Calculated properties

Within GGA-PBEsol, the Ba_i^{0} defect in tetragonal BaPbTi2O6 [I4mm] (30-site supercell) is found to have a maximum host-atom displacement of 1.054 Å. Within GGA-PBEsol, the Zn_i^{0} defect in tetragonal Zn4TeSe2S [P-42m] (32-site supercell) is found to have a maximum host-atom displacement of 0.131 Å. Within GGA-PBEsol, the V_O^{0} defect (4-fold site) in tetragonal Hf2ZrTiO8 [I-4] (24-site supercell) is found to have a maximum host-atom displacement of 0.192 Å.